First-principles data

PBE gives PbCdTe2 (R-3m, #166) a compression modulus of 42 GPa.
r2SCAN predicts that a sheet of LiBiCl4 has a valence band maximum below the vacuum level of 7.67 eV.
PBEsol gives Na4Au3 (Cmmm, #65) (+0.5% biaxial strain in the (001) plane) an a of 4.982 angstrom, a unit-cell edge length b of 20.11 angstrom, a c-axis lattice parameter of 2.833 angstrom, a density of 7.987 g cm⁻³, an avg. NN distance rNN of 2.833 angstrom and a min. Au–1NN distance of 2.833 angstrom.
CHGNet 0.3.0 (machine-learned potential) gives Hg5S3SeTe (R3m) (-1.5% biaxial strain in the (0001) plane) an elastic strain energy of 1.786 meV per atom and a mean in-plane stress (negative in compression) of -0.672 GPa.